Calculated properties

diamond cubic Si [Fd-3m], interstitial Os, charge -1, spin 1/2, about D2d symmetry, nucleus: Os with 10 Si at 2.46 to 2.71 Å, part of the defect and with the most spin by HSE06 hybrid DFT → Voronoi spin population of the atom 0.485 electrons, local s-channel spin population (PAW-sphere projection) 0.028 electrons, net p-electron spin within the atom's projector augmented-wave sphere 0.003 electrons, d contribution to the site's PAW-sphere spin magnetisation 0.461 electrons, f-orbital spin population in the atom's PAW sphere -0.001 electrons